Computed values

Crystal & Space group & System & Theory & Result \\
\hline
Ni$_{16}$Be$_{16}$H & I4/mmm & spin polarisation off & DFT-r2SCAN & calculated E$_{gap}$ 0.00 eV \\
GaAlTe$_{2}$ & P$\bar{1}$ & - & r2SCAN+rVV10 & cell volume per atom 31.0 Å³/atom \\